Formula & Space group & Case & Method & Remark & Result \\
\hline
dissociative attachment of a free electron to TiClBr (gas phase, products TiCl⁻ and Br) & - & - & r2SCAN-D4//ωB97X-D3(BJ) & not checked against measurements & minimum energy thermochemically required for the reaction at 0 K 3.48 eV \\
beta-Ga2O3 & C2/m & F on O's site next to Mg on Ga's site, in its lowest form at each charge & DFT-HSE06 & the supercell may bias an open shell's anisotropy; not checked against measurements & lowest principal value of the defect elastic dipole, q = +1, Fermi energy at the valence-band maximum (expansion positive) 3.3 eV; median eigenvalue of P$_{ij}$ for q = +1 and E$_F$ = E$_v$ (positive = lattice expansion) 6.2 eV; largest principal value of the elastic dipole tensor in charge state +1 with the Fermi level at the VBM (positive for lattice expansion) 7.5 eV \\